Computed values

[r2SCAN+rVV10//rev-vdW-DF2] the reaction CHCCHCHCHCC* → CCCHCHCHCC* + H* on Rh(100) (remark: not checked against measurements): reaction energy with each species adsorbed separately = 0.18 eV